Simulation summary

ClCsF6 (R-3m), +2% [11-20] uniaxial strain, lateral dimensions fixed by r2SCAN (remark: without LO-TO splitting) => highest phonon wavenumber at q = 0 (without LO–TO splitting) 597 cm^-1
Ir7V (Fm-3m) by r2SCAN => enthalpy of formation -0.25 eV atom⁻¹
BeK2P2Rb2 (R-3m) by PBE0 => calculated electronic band gap 2.28 eV
CGaZr3 (Pm-3m) by r2SCAN => density of states within about 0.2 eV of the Fermi energy 0.432 states/eV per atom, ħω_p (directional average) 3.441 eV, ⟨ρλ⟩ (orientational average) 18.44 10⁻¹⁶ Ω m²
K2RbBiF6 (R3) by PBEsol (remark: doubtful) => harmonic mean of the directional hole effective masses 5.243 m0
Sb2Sc3Se (Immm) by r2SCAN (remark: without LO-TO splitting) => highest phonon wavenumber at q = 0 (without LO–TO splitting) 241 cm^-1
InMgPt (I4mm) by PBEsol => lowest optical phonon frequency at Γ (imaginary shown as negative) 109.9 cm^-1
Al4GaN5 (R-3m) by PBEsol => enthalpy of formation -1.11 eV atom⁻¹